Computed values

We ran phonons alone in r²SCAN, at 300 K on Ag₆TlSe (silver thallium selenide) in Cmcm, No. 63 and found that its electron MFP at room temperature from r²SCAN is 20.5 nm.

We ran phonons alone in r²SCAN, at 300 K on Ta3MoTc3 in Cmmm and found that its electron MFP at room temperature from r²SCAN is 34.8 nm.

When CaCuZn2 in Cmcm is calculated with phonons alone in r²SCAN, at 300 K, the electron MFP at room temperature from r²SCAN is 8.8 nm.

When Y2Cu3Zn8Al6 in R-3m is calculated with phonons alone in r²SCAN, at 300 K, the electron MFP at room temperature from r²SCAN is 17.2 nm.

We ran phonons alone in r²SCAN, at 300 K on Ti₅Si₃C in P6₃/mcm, No. 193 and found that its electron MFP at room temperature from r²SCAN is 2.9 nm.

We ran phonons alone in r²SCAN, at 300 K on ScZr₂N₃ (scandium zirconium nitride) in P-3m1, No. 164 and found that its electron MFP at room temperature from r²SCAN is 6.3 nm.

We ran phonons alone in r²SCAN, at 300 K on Tl₃GeO₆ in Cmc2₁, No. 36 and found that its electron MFP at room temperature from r²SCAN is 6.3 nm.

We ran phonons alone in r²SCAN, at 300 K on V₃MoN₄ (vanadium molybdenum nitride) in Fmm2, No. 42 and found that its electron MFP at room temperature from r²SCAN is 16.4 nm.

When Na₂TaWO₆ (sodium tantalum tungsten oxide) in R-3, No. 148 is calculated with phonons alone in r²SCAN, at 300 K, the electron MFP at room temperature from r²SCAN is 15.5 nm.

When KNaTaWO₆ in R3m, No. 160 is calculated with phonons alone in r²SCAN, at 300 K, the electron MFP at room temperature from r²SCAN is 12.2 nm.

When the La-Nb-Rh-Be compound La₂NbRh₃Be₁₂ in P6/mmm, No. 191 is calculated with phonons alone in r²SCAN, at 300 K, the electron MFP at room temperature from r²SCAN is 6.7 nm.

We ran phonons alone in r²SCAN, at 300 K on MgNiGe (magnesium nickel germanide) in P4/nmm, No. 129 and found that its electron MFP at room temperature from r²SCAN is 6.0 nm.

When the Li-Pt-Al compound LiPtAl₂ in Fm-3m, No. 225 is calculated with phonons alone in r²SCAN, at 300 K, the electron MFP at room temperature from r²SCAN is 18.8 nm.

We ran phonons alone in r²SCAN, at 300 K on LuGa3 in Pm-3m and found that its electron MFP at room temperature from r²SCAN is 8.2 nm.

When In₃SnO₆ (indium tin oxide) in R-3, No. 148 is calculated with phonons alone in r²SCAN, at 300 K, the electron MFP at room temperature from r²SCAN is 20.5 nm.

We ran phonons alone in r²SCAN, at 300 K on Hf₂B₂C in R-3m, No. 166 and found that its electron MFP at room temperature from r²SCAN is 35.1 nm.

When Pr₄Zn₃Si₅ (praseodymium zinc silicide) in P-6m2, No. 187 is calculated with phonons alone in r²SCAN, at 300 K, the electron MFP at room temperature from r²SCAN is 7.2 nm.

We ran phonons alone in r²SCAN, at 300 K on C15 PrNi₂ and found that its electron MFP at room temperature from r²SCAN is 8.5 nm.

When TbNi₄P₂ (terbium nickel phosphide) in P4₂/mnm, No. 136 is calculated with phonons alone in r²SCAN, at 300 K, the electron MFP at room temperature from r²SCAN is 3.7 nm.

When the Nb-W compound NbW₃ in Fm-3m, No. 225 is calculated with phonons alone in r²SCAN, at 300 K, the electron MFP at room temperature from r²SCAN is 20.8 nm.

We ran phonons alone in r²SCAN, at 300 K on TiOs₃B₈ (titanium osmium boride) in P6₃/mmc, No. 194 and found that its electron MFP at room temperature from r²SCAN is 13.1 nm.

We ran phonons alone in r²SCAN, at 300 K on Ti₂NbB₆ (titanium niobium boride) in R-3m, No. 166 and found that its electron MFP at room temperature from r²SCAN is 18.3 nm.

We ran phonons alone in r²SCAN, at 300 K on DyCu₂Ge₂ (dysprosium copper germanide) in I4/mmm, No. 139 and found that its electron MFP at room temperature from r²SCAN is 14.3 nm.

We ran phonons alone in r²SCAN, at 300 K on TiVB₂ (titanium vanadium boride) in Pmma, No. 51 and found that its electron MFP at room temperature from r²SCAN is 7.3 nm.